Calculated properties

Compound; Symmetry; Method; Remark; Result
Fe5Si; P-3m1; r2SCAN; -; "maximum local moment m_max 2.73 Bohr magnetons; J_s 2.11 T; magnitude of the spin polarization at the Fermi level 48 %; energy by which FM order is favored over the best competing order 52 meV per magnetic atom"
Ca2VO4; No. 55; r2SCAN+U; the magnetic order is undecided; "maximum local moment m_max 0.80 Bohr magnetons; J_s 0.14 T; energy by which FM order is favored over the best competing order 0.0 meV per magnetic atom"
Ti3TcZn2; P4/mmm; r2SCAN; the magnetic order is undecided; "maximum local moment m_max 0.59 Bohr magnetons; J_s 0.07 T; magnitude of the spin polarization at the Fermi level 33 %; energy by which FM order is favored over the best competing order -1 meV per magnetic atom"
VPd6Au; No. 225; r2SCAN; -; "maximum local moment m_max 2.15 Bohr magnetons; J_s 0.17 T; magnitude of the spin polarization at the Fermi level 46 %; energy by which FM order is favored over the best competing order 60 meV per magnetic atom"